Simulation summary

1. La$_{4}$Ca$_{3}$O$_{9}$ (R3), free holes: r2SCAN + spin-orbit coupling maximum S²σ/τ at room temperature 9.4 ×10¹⁰ W/(m K² s), maximum S²σ/τ at 600 K 11 ×10¹⁰ W/(m K² s), maximum S²σ/τ at 900 K 11 ×10¹⁰ W/(m K² s)
2. SrSi$_{7}$P$_{10}$ (P1), at 600 kelvin: r2SCAN lattice thermal conductivity (k$_{L}$) 1.1 W m⁻¹ K⁻¹, k$_{L}$ (no isotope scattering) 1.1 W m⁻¹ K⁻¹, lattice contribution to the thermal conductivity with 100 nm grains 1.0 W m⁻¹ K⁻¹, lattice thermal diffusivity 0.57 mm²/s, volumetric heat capacity at constant volume 1.93 MJ/(m³ K), heat-capacity-weighted anharmonic phonon linewidth as a percentage of frequency 3.5
3. Rb$_{3}$Sb$_{2}$Br$_{9}$ (P$\bar{3}$m1): r2SCAN+rVV10 (remark: has imaginary modes) frequency of the most unstable phonon mode -29 cm^-1, phonon cutoff frequency 216 cm^-1
4. CuFeO$_{5}$P (Pnma): r2SCAN+U computed VBM–CBM gap 1.46 eV
5. AgTmTe2 (No. 164): r2SCAN+rVV10 vibrational free energy at 50 K 15 meV atom⁻¹, vibrational free energy at 100 K 6 meV atom⁻¹, vibrational free energy at 200 K -26 meV atom⁻¹, vibrational free energy at 298 K -71 meV atom⁻¹, vibrational free energy at 600 K -252 meV atom⁻¹, vibrational free energy at 1000 K -553 meV atom⁻¹
6. gamma-Y$_{2}$Si$_{2}$O$_{7}$: r2SCAN maximum polar LO phonon wavenumber 1151 cm^-1
7. Sc3IrC4 (C2/m): r2SCAN + spin-orbit coupling (remark: The undoped crystal's own electrons and holes change the coefficient by 10 μV/K or more up to 10²¹ per cm³ at 300 K, up to 10²¹ at 600 K and up to 10²¹ at 900 K, and the second set's often at heavier doping and lower temperature too. Those values hang on the overlap, and on giving electrons and holes the same relaxation time. r2SCAN can close a real gap) Seebeck coefficient S (undoped, DOS scattering, 300 K) 15 μV/K, Seebeck coefficient S (undoped, DOS scattering, 600 K) 13 μV/K, Seebeck coefficient S (undoped, DOS scattering, 900 K) 13 μV/K
8. TcCl$_{4}$ (Pbca): r2SCAN+rVV10 mean force-constant self-term for Tc 303 N/m, mean force-constant self-term for Cl 105 N/m